Q: What does r2SCAN give for Pd on Sr's site in cubic SrTiO3 (space group Pm-3m) (remark: the spin is unsure)?
A: The unpaired-electron count n_unp at a net charge of +2 is 0.0, the unpaired-electron count n_unp at a net charge of +1 is 1, the unpaired-electron count n_unp at a net charge of 0 is 0.0, the unpaired-electron count n_unp at a net charge of -1 is 1, the unpaired-electron count n_unp at a net charge of -2 is 0.0 and the Pd site-projected magnetic moment inside the PAW augmentation sphere, defect charge +1 is 0.57 μ_B.

Q: What does r²SCAN+rVV10 give for a P interstitial (Pᵢ) in rhombohedral Bi₃SbTe₆ (space group #166) (an ordered alloy)?
A: The Bader charge of the P atom in charge state +3 is -0.04 e, the Bader charge of the P atom in charge state +1 is -0.62 e and the Bader charge of the P atom in charge state -1 is -0.52 e.

Q: What does PW6B95-D3(BJ)//ωB97X-D3(BJ) give for the gas-phase ligand exchange MoI4 + BCl3 → MoClI3 + BCl2I (remark: not checked against measurements)?
A: The H(TS) − H(separated reactants) at 298 K for triplet step 2 of 2 is 34.1 kJ/mol.

Q: What does HSE06 give for a F–P defect pair (F_O–P_Si) in hafnon (HfSiO₄) (charge +1, spin 1/2, about Cs symmetry, nucleus: Hf with 7 O at 2.09 to 2.26 Å and 1 F at 2.22 Å, 3.52 Å from the atom with the most spin) (remark: this charge is never the stable one; the isotropic part lacks core polarization)?
A: The Hf-177 isotropic HFCC is 16.2 MHz and the ¹⁷⁷Hf dipolar HFC A_dip (A∥ = A_iso + 2A_dip) is 1.62 MHz.

Task: estimate the r2SCAN result for an In atom (neighbours O at 2.07, 2.13, 2.14, 2.16 and 2.26 Å; nearest metal Zn at 3.09 Å; 3.61 Å from the defect) at interstitial H (charge +1; as a hydroxyl; nearest metals In at 2.5 Å, In at 2.6 Å, Zn at 2.6 Å, In at 2.7 Å and Zn at 2.7 Å) in a-InGaZnO (In:Ga:Zn = 5:1:3) (remark: not checked against measurements; a learned potential made the glass; without the cell's charged background, about 0.2 eV higher per unit of positive charge; with the core hole its sign may differ).
Answer: In 1s XPS binding energy shift (initial-state approximation) referenced to the mean of all In sites in the defect-free film 0.22 eV and initial-state ΔBE(In 1s) vs. the same atom without the defect 0.31 eV

Q: What does harmonic transition-state theory on RPBE//rev-vdW-DF2 give for the reaction ZrI* + H* → Zr* + HI* on Al-terminated D023-ZrAl3(110) (remark: no saddle was found on the path)?
A: The log10 of the forward rate constant in s⁻¹ at 200 °C, per site at unit coverages is -12.9, the log10 of the forward rate constant in s⁻¹ at 300 °C, per site at unit coverages is -8.1, the log10 of the forward rate constant in s⁻¹ at 400 °C, per site at unit coverages is -4.7 and the 300 °C reverse rate constant per site at unit coverages, log10(k/s⁻¹) is 13.0.

Task: estimate the HSE06 result for Cd at the Al position (Cd_Al) in AlN (charge +1, spin 1, about C1 symmetry, nucleus: Al with 4 N at 1.87 to 1.91 Å, 1.91 Å from the atom with the most spin) (remark: the isotropic part lacks core polarization).
Answer: isotropic component of the aluminum-27 hyperfine interaction -11.2 MHz and axial part b of the aluminum-27 hyperfine interaction (A∥ = A_iso + 2b) 0.48 MHz

Q: What does ωB97M-V//r²SCAN+rVV10 give for SiMe4 adsorbed on hydroxylated monoclinic HfO2(001), with 7.6 bridging OH per nm² (coverage 0.95 per nm², intact) (remark: not checked against measurements)?
A: The adsorbate binding energy E_b (more negative = stronger binding) is -0.57 eV.